Mn3CrO8 (R-3m, rhombohedral) by hybrid DFT (HSE06) → computed VBM–CBM gap 2.10 eV
Sc4SbAs3 (Cmmm, orthorhombic) by hybrid DFT (HSE06) → computed VBM–CBM gap 0.00 eV
La2RhPd2 (Amm2, orthorhombic) by DFT (r2SCAN) → computed VBM–CBM gap 0.00 eV
RbLiUSe3 (Cmcm, orthorhombic) by hybrid DFT (HSE06) → computed VBM–CBM gap 2.52 eV
La2Mg4CuAg (Amm2, orthorhombic) by DFT (r2SCAN) → computed VBM–CBM gap 0.00 eV
K5Tl3O (Cmcm, orthorhombic) by hybrid DFT (HSE06) → computed VBM–CBM gap 0.31 eV
K2AgInF6 (R-3) by hybrid DFT (HSE06) → computed VBM–CBM gap 3.96 eV
Na3LiMo2O6 (P-1) by hybrid DFT (HSE06) → computed VBM–CBM gap 1.86 eV